Calculated properties

| compound | symmetry | system | method | remark | result |
|---|---|---|---|---|---|
| BN | F-43m | interstitial Au, in the growth that favours it most, with chemical potentials relative to the elements of 0 eV for Au | r²SCAN with HSE06 band edges | a lower state may be missing; not converged with the cell's size; not checked against measurements | formation energy with Fermi level at valence band top (charge 0) 20.99 eV |
| MgZn3Se4 | P-43m | Pt at an interstitial site, alloy with ordered site occupancies, growth conditions best suited to forming the defect, μ_Pt − μ_Pt(elemental) = -0.18 eV | r²SCAN with HSE06 band edges | a lower state may be missing; the defect may not keep this charge in a larger cell; an unsure finite-size correction; not checked against measurements | formation energy with Fermi level at valence band top (charge +3) 1.49 eV |
| rutile GeO2 | - | Ar at an interstitial site, each chemical potential set to the energy per atom of the pure element | DFT-HSE06 | a lower state may be missing; not checked against measurements | formation energy with Fermi level at valence band top (charge 0) 11.74 eV |
| luzonite Ga3AlAs4 | - | Si dopant on an Al site, alloy with ordered site occupancies, growth conditions best suited to forming the defect, μ_Si − μ_Si(elemental) = -0.16 eV, μ_Al − μ_Al(elemental) = -1.16 eV | r²SCAN with HSE06 band edges + a hydrogenic model with r²SCAN's band mass | not checked against measurements | formation energy with Fermi level at valence band top (charge 0) 1.16 eV |
| Al2SbAs | P-4m2 | Rh dopant on an Al site, alloy with ordered site occupancies, growth conditions best suited to forming the defect, μ_Rh − μ_Rh(elemental) = -1.83 eV, μ_Al − μ_Al(elemental) = -0.48 eV | r²SCAN+rVV10 with HSE06 band edges | not checked against measurements | formation energy with Fermi level at valence band top (charge +2) 2.71 eV; formation energy with Fermi level at valence band top (charge +1) 2.72 eV; formation energy with Fermi level at valence band top (charge 0) 3.06 eV; formation energy with Fermi level at valence band top (charge -1) 4.23 eV; formation energy with Fermi level at valence band top (charge -2) 5.90 eV; formation energy with Fermi level in mid gap 3.06 eV |
| wurtzite BeO | P63mc | K at an interstitial site, dopant-favourable growth limit, μ_K − μ_K(elemental) = 0 eV | r²SCAN with HSE06 band edges | a lower state may be missing; not checked against measurements | formation energy with Fermi level at valence band top (charge +1) 5.98 eV; formation energy with Fermi level at valence band top (charge 0) 13.02 eV; formation energy with Fermi level in mid gap 10.76 eV |
| rocksalt PbSe | Fm-3m | Ta dopant on a Pb site, optimal growth conditions for doping, Ta at -0.4 eV and Pb at 0 eV on a chemical-potential scale where the pure elements are 0 | r²SCAN+rVV10 with HSE06 band edges | not checked against measurements | formation energy with Fermi level at valence band top (charge +3) -0.47 eV; formation energy with Fermi level in mid gap 0.61 eV |
| zincblende ZnS | F-43m | Ge dopant on a S site, optimal growth conditions for doping, Ge at 0 eV and S at -1.97 eV on a chemical-potential scale where the pure elements are 0 | r²SCAN with HSE06 band edges | not checked against measurements | formation energy with Fermi level at valence band top (charge +1) 1.39 eV; formation energy with Fermi level at valence band top (charge 0) 2.59 eV; formation energy with Fermi level at valence band top (charge -2) 7.26 eV; formation energy with Fermi level in mid gap 2.59 eV |
| InAl3As4 | P-43m | Cu dopant on an Al site, alloy with ordered site occupancies, growth conditions best suited to forming the defect, μ_Cu − μ_Cu(elemental) = 0 eV, μ_Al − μ_Al(elemental) = -1.24 eV | r²SCAN with HSE06 band edges + a polaron self-interaction correction | not checked against measurements | formation energy with Fermi level at valence band top (charge -1) 1.94 eV; formation energy with Fermi level in mid gap 0.87 eV |
| InAl7N8 | Cm | Ir dopant on an In site, atomically ordered alloy, each species in equilibrium with its pure elemental phase | DFT-HSE06 | a hybrid suits this metal reservoir poorly; not checked against measurements | formation energy with Fermi level at valence band top (charge -2) 10.93 eV |
| Zn4SeS3 | P-43m | C dopant on a S site, alloy with ordered site occupancies, growth conditions best suited to forming the defect, μ_C − μ_C(elemental) = 0 eV, μ_S − μ_S(elemental) = -1.97 eV | r²SCAN with HSE06 band edges | not checked against measurements | formation energy with Fermi level at valence band top (charge +3) 3.53 eV; formation energy with Fermi level at valence band top (charge +2) 3.72 eV; formation energy with Fermi level at valence band top (charge +1) 4.09 eV; formation energy with Fermi level at valence band top (charge 0) 4.25 eV; formation energy with Fermi level at valence band top (charge -1) 5.20 eV; formation energy with Fermi level at valence band top (charge -2) 7.07 eV |
| tetragonal BaTiO3 | P4mm | vanadium dopant on a Ti site, optimal growth conditions for doping, V at -0.26 eV and Ti at -2.13 eV on a chemical-potential scale where the pure elements are 0 | r²SCAN with HSE06 band edges | the perfect host is probably unstable at 0 K; not checked against measurements | formation energy with Fermi level at valence band top (charge +1) -1.97 eV; formation energy with Fermi level at valence band top (charge 0) 0.33 eV; formation energy with Fermi level at valence band top (charge -1) 2.90 eV; formation energy with Fermi level at valence band top (charge -2) 5.74 eV; formation energy with Fermi level in mid gap -0.31 eV |
| Ga7AlAs8 | F-43m | Ta at an interstitial site, alloy with ordered site occupancies, growth conditions best suited to forming the defect, μ_Ta − μ_Ta(elemental) = -0.51 eV | r²SCAN with HSE06 band edges | a lower state may be missing; an unsure finite-size correction; not checked against measurements | formation energy with Fermi level at valence band top (charge +5) 3.52 eV; formation energy with Fermi level at valence band top (charge +4) 3.25 eV |
| Al8SbAs7 | F-43m | K at an interstitial site, alloy with ordered site occupancies, growth conditions best suited to forming the defect, μ_K − μ_K(elemental) = -0.95 eV | r²SCAN with HSE06 band edges | a lower state may be missing; not checked against measurements | formation energy with Fermi level at valence band top (charge +1) 2.45 eV; formation energy with Fermi level in mid gap 3.27 eV |
| hexagonal InN | - | Au at an interstitial site, with the chemical potential of gold at -0.94 eV with respect to the elemental reference phase | r²SCAN with HSE06 band edges | an unsure finite-size correction; a lower state may be missing; not checked against measurements | formation energy with Fermi level at valence band top (charge +1) 3.50 eV; formation energy with Fermi level in mid gap 3.84 eV |
| rhombohedral LaAlO3 | R-3c | Y dopant on a La site, optimal growth conditions for doping, Y at -8.04 eV and La at -7.9 eV on a chemical-potential scale where the pure elements are 0 | r²SCAN with HSE06 band edges | not checked against measurements | formation energy with Fermi level at valence band top (charge 0) 0.44 eV; formation energy with Fermi level in mid gap 0.44 eV |
| Al7BN8 | Cm | Ru at an interstitial site, alloy with ordered site occupancies, growth conditions best suited to forming the defect, μ_Ru − μ_Ru(elemental) = 0 eV | r²SCAN with HSE06 band edges | a lower state may be missing; an unsure finite-size correction; not checked against measurements | formation energy with Fermi level at valence band top (charge +4) -0.68 eV; formation energy with Fermi level at valence band top (charge +3) -0.60 eV |
| Si2CN4 | Aea2 | Fe dopant on a Si site, for atomic reservoirs at Δμ(Fe) = -0.31 eV and Δμ(Si) = -2.98 eV, zero being the pure element | r²SCAN with HSE06 band edges | the host itself is unstable; the chemical potentials are unsure; not checked against measurements | formation energy with Fermi level at valence band top (charge +2) 1.61 eV; formation energy with Fermi level at valence band top (charge +1) 1.60 eV; formation energy with Fermi level at valence band top (charge 0) 2.29 eV; formation energy with Fermi level at valence band top (charge -1) 3.71 eV; formation energy with Fermi level at valence band top (charge -2) 7.90 eV; formation energy with Fermi level in mid gap 0.82 eV |
| orthorhombic perovskite PbZrO3 | Pbam | Fe dopant on a Pb site, 4g site, ⟨d(O)⟩ = 2.50 Å over 4 neighbours, most favourable growth regime, μ_Fe − μ_Fe(elemental) = -0.53 eV, μ_Pb − μ_Pb(elemental) = 0 eV | r²SCAN with HSE06 band edges | not checked against measurements | formation energy with Fermi level at valence band top (charge +3) -1.65 eV; formation energy with Fermi level at valence band top (charge +2) -1.34 eV; formation energy with Fermi level at valence band top (charge +1) -0.40 eV; formation energy with Fermi level at valence band top (charge 0) 1.52 eV; formation energy with Fermi level at valence band top (charge -1) 4.60 eV; formation energy with Fermi level at valence band top (charge -2) 7.99 eV |
| MgAl2O4 spinel | Fd-3m | Ta on Mg's site, in the growth that favours it most, with chemical potentials relative to the elements of 0 eV for Ta and -1.84 eV for Mg | r²SCAN with HSE06 band edges | an unsure finite-size correction; not checked against measurements | formation energy with Fermi level at valence band top (charge +3) -9.27 eV; formation energy with Fermi level in mid gap 1.50 eV |
| GaAlSb2 | P-4m2 | Be on Al's site, an ordered alloy, in the growth that favours it most, with chemical potentials relative to the elements of 0 eV for Be and -0.48 eV for Al | r²SCAN+rVV10 with HSE06 band edges + a hydrogenic model with r²SCAN's band mass | not checked against measurements | formation energy with Fermi level at valence band top (charge 0) 0.64 eV |
| stibnite Sb2S3 | - | Be dopant on a Sb site, at the 4c position, 6 × S at ⟨d⟩ = 2.84 Å, under the growth limit most favourable to the dopant (Δμ_Be = -2.47 eV, Δμ_Sb = -0.8 eV, zero = pure element) | r²SCAN+rVV10 with HSE06 band edges | not checked against measurements | formation energy with Fermi level at valence band top (charge +1) 0.54 eV; formation energy with Fermi level at valence band top (charge -1) 1.85 eV; formation energy with Fermi level in mid gap 0.94 eV |
| InAl3P4 | P-43m | Mg dopant on an Al site, alloy with ordered site occupancies, growth conditions best suited to forming the defect, μ_Mg − μ_Mg(elemental) = -1.25 eV, μ_Al − μ_Al(elemental) = -1.31 eV | r²SCAN with HSE06 band edges | not checked against measurements | formation energy with Fermi level at valence band top (charge -1) 1.68 eV; formation energy with Fermi level in mid gap 0.48 eV |
| ferroelectric SrBi2Ta2O9 | - | As dopant on a Ta site, optimal growth conditions for doping, As at -0.15 eV and Ta at -5.87 eV on a chemical-potential scale where the pure elements are 0 | r²SCAN with HSE06 band edges + a polaron self-interaction correction | not checked against measurements | formation energy with Fermi level at valence band top (charge +1) 0.50 eV |